DFT results

At the PET-OMat-S (machine-learned potential) level, MoNi5Al4 [P4/mmm, tetragonal] (+1.5% biaxial (001) strain at constant perpendicular cell length) shows an E_strained − E_unstrained of 5.973 meV atom⁻¹ and a mean biaxial stress (tension positive) of 5.051 GPa.
According to MACE-MPA-0 (machine-learned potential), Sc2Se3 [Fddd, orthorhombic] (-1.5% uniaxial strain parallel to [001]) has an E_strained − E_unstrained of 1.524 meV atom⁻¹ and a uniaxial tensile stress (negative in compression) of -1.339 GPa.
At the PET-MAD-S 1.6 (machine-learned potential) level, Na2HgSnS2Te2 [Fmm2, orthorhombic] (+0.5% uniaxial strain parallel to [001]) shows an E_strained − E_unstrained of 0.052 meV atom⁻¹ and a uniaxial tensile stress (negative in compression) of 0.106 GPa.
According to PET-OMat-S (machine-learned potential), AgPtAu6 [I4/mmm, tetragonal] (+2.25% biaxial (110) strain at constant perpendicular cell length) has an E_strained − E_unstrained of 14.66 meV atom⁻¹ and a mean biaxial stress (tension positive) of 5.561 GPa.
According to PET-MAD-S 1.6 (machine-learned potential), Ni5Si [P-62m, hexagonal] (+0.75% uniaxial strain parallel to [11-20]) has an E_strained − E_unstrained of 0.400 meV atom⁻¹ and a uniaxial tensile stress (negative in compression) of 1.642 GPa.
At the PET-OMAD-S (machine-learned potential) level, ordered Mg0.25Cd0.25Zn0.5S [R3m, rhombohedral] (biaxially strained by -0.75% in the (0001) plane) shows an E_strained − E_unstrained of 0.834 meV atom⁻¹ and a mean biaxial stress (tension positive) of -0.855 GPa.
According to PET-OMat-S+D3(BJ) (machine-learned potential), Mg2VO3 [Immm, orthorhombic] (-1% uniaxial strain parallel to [010]) has an E_strained − E_unstrained of 0.937 meV atom⁻¹ and a uniaxial tensile stress (negative in compression) of -3.236 GPa.
According to GGA-PBEsol, PtMn [P4/mmm] (+1.5% uniaxial strain along [100]) has an E_strained − E_unstrained of 2.318 meV atom⁻¹ and a uniaxial tensile stress (negative in compression) of 3.624 GPa.
At the GGA-PBEsol level, LaAsO4 [I41/amd] (-3% biaxial strain in the (001) plane, other dimensions held) (remark: doubtful: two programs disagree under PBEsol) shows an E_strained − E_unstrained of 23.35 meV atom⁻¹.
According to GFN1-xTB (tight binding), TiPt7 [I4/mmm, tetragonal] (biaxially strained by -0.5% in the (001) plane) has an E_strained − E_unstrained of 0.612 meV atom⁻¹ and a mean biaxial stress (tension positive) of -0.644 GPa.
At the PET-OMAD-S (machine-learned potential) level, Y2GaAlN4 [C2/m] (+1% uniaxial strain along [010], other dimensions held) shows an E_strained − E_unstrained of 1.171 meV atom⁻¹ and a uniaxial tensile stress (negative in compression) of 3.090 GPa.
According to GFN1-xTB (tight binding), CuAg7 [Fm-3m] (-1% biaxial strain in the (100) plane) has an E_strained − E_unstrained of 1.255 meV atom⁻¹ and a mean biaxial stress (tension positive) of -1.152 GPa.
According to MACE-MPA-0 (machine-learned potential), CsPbInCl6 [P312, trigonal] (biaxially strained by +0.75% in the (0001) plane) has an E_strained − E_unstrained of 0.379 meV atom⁻¹ and a mean biaxial stress (tension positive) of 0.201 GPa.
At the GGA-PBEsol level, ordered PbS0.75Te0.25 [C2/m, monoclinic] (+1.5% uniaxial strain parallel to [100]) shows an E_strained − E_unstrained of 0.932 meV atom⁻¹ and a uniaxial tensile stress (negative in compression) of 0.750 GPa.
At the SevenNet-0 (machine-learned potential) level, LaHfSbO6 [P312, trigonal] (biaxially strained by +0.5% in the (11-20) plane) shows an E_strained − E_unstrained of 0.404 meV atom⁻¹ and a mean biaxial stress (tension positive) of 0.878 GPa.
At the SCAN+rVV10 level, ZrTaSTe3 [P3m1, trigonal] (biaxially strained by -3% in the (0001) plane) (remark: doubtful) shows an E_strained − E_unstrained of 14.71 meV atom⁻¹.